DFT results

crystal	symmetry	case	method	remark	result
bixbyite In2O3	No. 206	Os dopant on an In site (Os_In), charge +3, spin 1, on the In site with 6 O at a mean 2.19 Å, about C2 symmetry, nucleus: In with 6 O at 2.13 to 2.41 Å, 3.43 Å from the atom with the most spin, mean of 2 alike	HSE06	-	indium-115 quadrupole coupling constant eQV_zz/h 205 MHz; EFG asymmetry parameter η 0.52; ∫(ρ↑ − ρ↓) dV over the atom's Voronoi cell 0.007 electrons; s-orbital spin population in the atom's PAW sphere 0.003 electrons; p-projected spin magnetization within the atom's PAW sphere 0.003 electrons; integrated d spin density inside the atomic PAW sphere 0.001 electrons
Ga1 In1 O4 Zn1	No. 10	W-vacancy pair (W_In–Vac_Ga), Ga and Zn ordered in rows, charge -1, spin 1/2, on the In site with 6 O at a mean 2.19 Å, about C1 symmetry, nucleus: In with 6 O at 2.12 to 2.26 Å, 3.34 Å from the atom with the most spin	PBEsol on HSE06 geometries	sensitive to the k-mesh	indium-115 quadrupole coupling constant eQV_zz/h 207 MHz; ∫(ρ↑ − ρ↓) dV over the atom's Voronoi cell 0.023 electrons
hexagonal GaN	-	In-vacancy pair (In_Ga–Vac_N), charge +2, spin 1/2, about Cs symmetry, nucleus: In with 3 N at 2.10 to 2.11 Å, part of the defect and with the most spin	HSE06	-	indium-115 quadrupole coupling constant eQV_zz/h 389 MHz; EFG asymmetry parameter η 0.10; ∫(ρ↑ − ρ↓) dV over the atom's Voronoi cell 0.249 electrons; s-orbital spin population in the atom's PAW sphere 0.028 electrons; p-projected spin magnetization within the atom's PAW sphere 0.087 electrons; integrated d spin density inside the atomic PAW sphere 0.007 electrons
monoclinic Ga2O3	-	In-vacancy pair (In_Ga–Vac_Ga), charge -2, spin 1/2, on the Ga site with 4 O at a mean 1.84 Å and the Ga site with 6 O at a mean 2.00 Å, about Cs symmetry, nucleus: In with 6 O at 2.08 to 2.23 Å, part of the defect, 6.8 Å from the atom with the most spin	PBEsol on HSE06 geometries	-	indium-115 quadrupole coupling constant eQV_zz/h 126 MHz; ∫(ρ↑ − ρ↓) dV over the atom's Voronoi cell 0.000 electrons